* α-cristobalite SiO2(101) with 4.9 single silanols per nm², reaction O-AlMeCl* + H2O2 → O-AlCl(OOH)* + CH4 (co-reactant's ligand exchange; following O-H* + AlMe2Cl → O-AlMeCl* + CH4; the grafted Al is bonded to one O and one OH of the surface), 1.63 nm² cell: transition-state theory on r2SCAN+rVV10 (remark: this method missed its lab check on barriers) log10(k$_f$/s⁻¹) at 400 °C starting from the adsorbed pre-reaction complex 5.2
* amorphous InGa$_3$Zn$_2$O$_8$ capped with amorphous Al$_2$O$_3$, O atom (bonded to 1 Al at 1.77 Å, 1 Ga at 1.88 Å and 1 Zn at 1.99 Å; bonded to the added Al; 1.5 Å into the amorphous InGa3Zn2O8 from the interface) at Al on Ga's site (charge 0; 2.1 Å into the amorphous InGa3Zn2O8 from the interface) in a stack: r2SCAN ΔSCF on HSE06 geometries (remark: atoms' shifts narrowly missed their lab check; one small model of the interface) O 1s XPS peak shift toward higher binding energy from the average position inside the amorphous InGa$_3$Zn$_2$O$_8$ before the defect is introduced -0.35 eV